First-principles data

| crystal | case | functional | remark | change in vacuum level on surface modification, aligned to the potential in the slab interior [eV] |
|---|---|---|---|---|
| Si(100) slab with HF uptake of 0.8 molecules per square nanometre, built from the bare p(2×2) surface with buckled dimers | 1.18 nm² cell | rev-vdW-DF2//r2SCAN+rVV10 | r2SCAN+rVV10 missed its lab check on level shifts | 0.12 |